HgZnS2 (R3m)
functional: r2SCAN
theoretical density: 6.06 g cm⁻³
decomposition energy (negative if stable): 53 meV per atom
E_coh: 2.52 eV atom⁻¹

Bi₂SnPbPd₄ (Cm, No. 8)
functional: r2SCAN+rVV10
theoretical density: 11.92 g cm⁻³
decomposition energy (negative if stable): 35 meV per atom
E_coh: 4.01 eV atom⁻¹
density of states at the Fermi level: 0.32 per eV per atom